BaIn(BO3)F2 in P63/m
functional: DFT-r2SCAN
mean Bader effective charge QB of Ba: 1.72 e
mean Bader effective charge QB of In: 2.01 e
mean Bader effective charge QB of B: 2.42 e
mean Bader effective charge QB of O: -1.51 e
mean Bader effective charge QB of F: -0.81 e

monoclinic LaAlGe2O7 in P21/c, No. 14
functional: DFT-r2SCAN
mean Bader effective charge QB of La: 2.26 e
mean Bader effective charge QB of Al: 2.59 e
mean Bader effective charge QB of Ge: 2.49 e
mean Bader effective charge QB of O: -1.40 e

hexagonal LaPtGa in P63/mmc, No. 194
functional: DFT-r2SCAN
mean Bader effective charge QB of La: 1.59 e
mean Bader effective charge QB of Pt: -1.58 e
mean Bader effective charge QB of Ga: 0.00 e

monoclinic CoGeAsO6 in C2/c, No. 15
functional: r2SCAN+U
mean Bader effective charge QB of Co: 1.83 e
mean Bader effective charge QB of Ge: 2.56 e
mean Bader effective charge QB of As: 2.89 e
mean Bader effective charge QB of O: -1.21 e